Simulation summary

- In2BAlN4 in Cm: vdW-DF2 mean electron effective mass 0.17 m_e
- Ca$_{6}$PSbCl$_{6}$ in P4/mmm: PBE mean electron effective mass 0.46 m_e
- ZrGeSi$_{2}$O$_{8}$ in C2/m, biaxially strained by +2.4% in the (001) plane, cell otherwise fixed: GLLB-SC mean electron effective mass 0.45 m_e
- zinc-blende CdTe in F-43m: PBE mean electron effective mass 0.07 m_e; vs experiment: electron mass = 0.092 m_e (bare mass, polaron effect removed, cyclotron resonance)
- La$_{3}$YO$_{6}$ in Pm, (001) plane strained biaxially by -1.5%: PBEsol (remark: doubtful) mean electron effective mass 1.19 m_e
- ScGaAl$_{2}$N$_{4}$ in Pm: PBEsol mean electron effective mass 0.31 m_e
- GeZrO4 in P-4m2: PBE+U mean electron effective mass 0.26 m_e
- Al2PCl2Br in P2/m: rev-vdW-DF2 mean electron effective mass 0.54 m_e
- Ta$_{2}$O$_{5}$ (ditantalum pentoxide) in Cmmm, (001) plane strained biaxially by +1%: rev-vdW-DF2 (remark: doubtful) mean electron effective mass 0.41 m_e
- ZnSnO$_{2}$ in P4mm: LDA mean electron effective mass 0.47 m_e
- LiBiBr$_{4}$, nanosheet, ε$_{biax}$ = -0.5% in plane: PBE mean electron effective mass 0.43 m_e
- α-trisilicon tetranitride, uniaxially strained by -2.4% along [0001]: GFN1-xTB (tight binding) mean electron effective mass 0.82 m_e; vs experiment: Si3N4 (amorphous): electron mass = 0.5 m_e (film, approximate value)
- Mg$_{5}$STe$_{4}$ in R3m: LDA mean electron effective mass 0.23 m_e
- SnO$_{2}$ (tin(IV) oxide) in P4$_{2}$/nmc: mBJ mean electron effective mass 0.23 m_e; vs experiment: SnO2 (P42/mnm): electron mass = 0.3 m_e (density-of-states)
- SnSiO4 in P-421m, +1.5% biaxial strain in the (001) plane: PBE+D3 mean electron effective mass 0.26 m_e
- InYN$_{2}$ in R3m: BLYP mean electron effective mass 0.13 m_e